Computed values

formula  symmetry  functional  result
hexagonal FeCoSi  P6_3/mmc, hexagonal  DFT-r2SCAN  Fe magnetic moment 2.69 μB; Co magnetic moment 0.79 μB; Si magnetic moment -0.07 μB
Cs2CmF6  P-3m1  DFT-r2SCAN  site-projected magnetic moment of curium 5.50 μB
monoclinic SrFeCr2O8  C2/m, monoclinic  r²SCAN+U  Fe magnetic moment 3.45 μB; Cr magnetic moment 0.03 μB
orthorhombic V5Ni  Cmmm, orthorhombic  DFT-r2SCAN  Ni magnetic moment 0.29 μB
RbMnBr4  C2/c  r²SCAN+U+rVV10  Mn magnetic moment 4.01 μB
cubic CoBe5  F-43m, cubic  DFT-r2SCAN  Co magnetic moment 0.13 μB
monoclinic KEuSiS4  P2_1/m, monoclinic  DFT-r2SCAN  Eu magnetic moment 6.39 μB
orthorhombic Ce2USe5  Pnma, orthorhombic  r²SCAN+rVV10  Ce magnetic moment 1.01 μB; U magnetic moment 1.95 μB